{"formula": "ordered In0.25Al0.75N", "sg": "P3m1, no. 156", "xc": "r2SCAN", "mean atomic volume [Å³ per atom]": 11.6}
{"formula": "ordered Ga0.5Al0.5N", "sg": "Cm, no. 8", "xc": "PET-OMAD-S (machine-learned potential)", "mean atomic volume [Å³ per atom]": 10.9}